Simulation summary

[r²SCAN] Cu4W3MoO16 (P1): E_form = -1.8 eV per atom
[r²SCAN] Ba3Ga(BO3)3 (R-3): E_form = -2.8 eV per atom
[r²SCAN] Y4ZnInAl2 (R-3m): E_form = -0.5 eV per atom
[r²SCAN] Sr2Au5Zn2 (P4/mmm): E_form = -0.5 eV per atom
[r²SCAN] Ti5Fe4Pd (P4/mmm): E_form = -0.3 eV per atom
[r²SCAN] PtCuAu6 (P4/mmm): E_form = 0.0 eV per atom
[r²SCAN] RhTe (P2_1/c): E_form = -0.4 eV per atom
[r²SCAN] V3Rh4Pt (Pmma): E_form = -0.4 eV per atom
[r²SCAN] Sc2ZrNiCu2Ga3 (Amm2): E_form = -0.6 eV per atom
[r²SCAN] CeRh6Ge4 (P-6m2): E_form = -0.8 eV per atom
[r²SCAN] Mg6ZnGa2 (Immm): E_form = -0.1 eV per atom
[r²SCAN] Hf10NiSnSb4 (I422): E_form = -0.5 eV per atom
[r2SCAN+rVV10] C9H18Cl2N6OS (P-1): E_form = -0.3 eV per atom
[r2SCAN+U] KAg2PuCl6 (R-3): E_form = -1.7 eV per atom
[r2SCAN+rVV10] CuInTiTe3 (P2_1/m): E_form = -0.5 eV per atom
[r²SCAN] La8FeRh2 (C2/m): E_form = -0.2 eV per atom
[r²SCAN] Y2Cu2SnGe (P3m1): E_form = -0.7 eV per atom
[r²SCAN] Pb2V2O7 (P2_1/c): E_form = -2.2 eV per atom; vs measured: formation enthalpy = -2133 kJ/mol, or -2.01 eV/atom (298 K)
[r2SCAN+U+rVV10] AgNiBr4 (P2/m): E_form = -0.5 eV per atom
[r2SCAN+rVV10] PbHgBr2 (R-3m): E_form = -0.7 eV per atom
[r2SCAN+rVV10] La4Bi2N2Se (C2/m): E_form = -1.6 eV per atom
[r2SCAN+rVV10] C2H7CeO8S (P-1): E_form = -1.4 eV per atom
[r2SCAN+rVV10] NaAg2YBr6 (R3): E_form = -1.4 eV per atom
[r²SCAN] Gd2Re3Si5 (P4/mnc): E_form = -0.6 eV per atom